SrGe2VO6 [#5] was studied in spin-polarised G₀W₀@HSE06 (with r²SCAN+U's spin-orbit coupling added), where its CBM spin splitting (G0W0+SOC, HSE06 starting point) equals 0.59 eV, its E_g (HSE06+G0W0+SOC) equals 3.27 eV and its energy of the lowest unoccupied d state above the CBM (G0W0 on HSE06, with SOC) equals 0.00 eV. FeV(BO3)2 [#149] was studied in spin-polarised G₀W₀@HSE06 (with r²SCAN+U's spin-orbit coupling added), where its CBM spin splitting (G0W0+SOC, HSE06 starting point) equals 1.69 eV, its E_g (HSE06+G0W0+SOC) equals 3.28 eV and its energy of the lowest unoccupied d state above the CBM (G0W0 on HSE06, with SOC) equals 0.00 eV. CaCuO2 [#123] was studied in spin-polarised G₀W₀@HSE06 (with r²SCAN+U's spin-orbit coupling added), where its CBM spin splitting (G0W0+SOC, HSE06 starting point) equals 0.00 eV, its E_g (HSE06+G0W0+SOC) equals 3.22 eV and its energy of the lowest unoccupied d state above the CBM (G0W0 on HSE06, with SOC) equals 0.26 eV. Cu2ZnMnIn2O6 [Pm] was studied in spin-polarised G₀W₀@HSE06 (with r²SCAN+U's spin-orbit coupling added), where its CBM spin splitting (G0W0+SOC, HSE06 starting point) equals 0.00 eV, its E_g (HSE06+G0W0+SOC) equals 2.02 eV and its energy of the lowest unoccupied d state above the CBM (G0W0 on HSE06, with SOC) equals 4.32 eV. Fe2AlVO6 [#146] was studied in spin-polarised G₀W₀@HSE06 (with PBEsol+U's spin-orbit coupling added), where its CBM spin splitting (G0W0+SOC, HSE06 starting point) equals 0.26 eV, its E_g (HSE06+G0W0+SOC) equals 2.66 eV and its energy of the lowest unoccupied d state above the CBM (G0W0 on HSE06, with SOC) equals 0.00 eV. Within spin-polarised G₀W₀@HSE06 (with r²SCAN+U's spin-orbit coupling added), YMoO3 [Pnma] is found to have a CBM spin splitting (G0W0+SOC, HSE06 starting point) of 0.00 eV, an E_g (HSE06+G0W0+SOC) of 3.19 eV and an energy of the lowest unoccupied d state above the CBM (G0W0 on HSE06, with SOC) of 0.00 eV. Within spin-polarised G₀W₀@HSE06 (with r²SCAN+U's spin-orbit coupling added), Na4NbO5 [C2/c] (start: HSE06) is found to have a CBM spin splitting (G0W0+SOC, HSE06 starting point) of 3.69 eV and an energy of the lowest unoccupied d state above the CBM (G0W0 on HSE06, with SOC) of 3.67 eV. Within spin-polarised G₀W₀@HSE06 (with r²SCAN+U's spin-orbit coupling added), Ca3NbO6 [#4] (start: HSE06) is found to have a CBM spin splitting (G0W0+SOC, HSE06 starting point) of 3.42 eV and an energy of the lowest unoccupied d state above the CBM (G0W0 on HSE06, with SOC) of 3.39 eV.